First-principles data

formula & symmetry & functional & formation energy [eV per atom] \\
\hline
BaNi₃Se₄ & Cm & r2SCAN & -0.79 \\
SnMo₂O₇ & P2₁/c & r2SCAN+rVV10 & -2.05 \\